DFT results

When ordered GaP<sub>0.25</sub>As<sub>0.25</sub>Sb<sub>0.5</sub> in Pmm2 is calculated with DFT (LDA) (remark: doubtful: the gap is so narrow that the bands may be inverted), the m<sub>e</sub>* is 0.02 m₀.
We ran AM05 on RbAlSi in P-6m2 and found that its hole effective mass (harmonic mean over directions) is 0.248 m₀, its arithmetic mean of the Voigt and Reuss shear moduli is 23.08 GPa, its VRH Young's modulus is 56.38 GPa, its C11 is 102.2 GPa and its C12 is 32.51 GPa.
When PdO<sub>2</sub> in P6<sub>3</sub>mc (ε<sub>biax</sub> = +1% in the (0001) plane) is calculated with HSE06+D3(BJ), the theoretical E<sub>gap</sub> is 2.47 eV.
When SrSnF<sub>6</sub> in Fm-3m is calculated with PET-MAD-S 1.6 (machine-learned potential), the arithmetic mean of the Voigt and Reuss shear moduli is 15.90 GPa, the VRH Young's modulus is 43.30 GPa, the C11 is 134.8 GPa, the C12 is 10.92 GPa, the C44 is 3.17 GPa and the isotropic Poisson ratio (VRH) is 0.362.
When MoPt in Pmma (+2.4% shear strain between [010] and [001]) is calculated with DFT-HSE06, the wavenumber of the lowest-lying optical phonon at the Brillouin zone centre (negative if imaginary) is 98.11 cm-1.
We ran PET-MAD-S 1.6 (machine-learned potential) on SrLa<sub>2</sub>Al<sub>2</sub> in Cmmm and found that its compression modulus is 30 GPa.
We ran DFT-PBEsol on VCrW in I4mm and found that its compression modulus is 267 GPa.
We ran DFT-HSE06 on Pt<sub>3</sub>Al in Fm-3m (lattice parameters set to Cu<sub>3</sub>Al values) and found that its theoretical E<sub>gap</sub> is 0.00 eV.
When TiTa3Si2 in Fmm2 (+1% biaxial strain in the (001) plane) is calculated with DFT-HSE06, the theoretical E<sub>gap</sub> is 0.00 eV.
When ordered Mg<sub>0.125</sub>Cd<sub>0.875</sub>S in P3m1 is calculated with mBEEF, the hole effective mass (harmonic mean over directions) is 0.536 m₀.
When SrCaAuSb in F-43m (+1.5% uniaxial strain along [100]) is calculated with evGW0@r2SCAN, the theoretical E<sub>g</sub>^dir is 0.789 eV.
When LiLuPdSn in F-43m (on the lattice of LiLuNiSn) is calculated with SG4 (remark: without LO-TO splitting), the highest optical phonon frequency at Γ is 391 cm-1.
We ran DFT-HSE06 on zinc-blende SrO and found that its theoretical E<sub>g</sub>^dir is 4.757 eV. In experiments on SrO (NaCl type, Fm-3m), the smallest direct gap is 5.79 eV (single crystal, 2 K, direct gap at X point).
When Mg<sub>2</sub>V<sub>2</sub>O<sub>7</sub> in C2/m is calculated with SCAN+rVV10, the E<sub>f</sub> is -2.87 eV/atom. Measurements on Mg2V2O7 (phase not stated) find a formation enthalpy of -2836 kJ/mol (298 K).
We ran DFT-PBEsol on BeCu<sub>2</sub>Cl<sub>4</sub> in I-42m and found that its hole effective mass (harmonic mean over directions) is 1.837 m₀, its arithmetic mean of the Voigt and Reuss shear moduli is 13.67 GPa, its VRH Young's modulus is 36.07 GPa, its C11 is 43.16 GPa and its C12 is 21.63 GPa.
We ran DFT-HSE06 on ScPd<sub>5</sub>Sb in P4/mmm (lattice parameters set to ScPd<sub>5</sub>As values) and found that its theoretical E<sub>gap</sub> is 0.00 eV.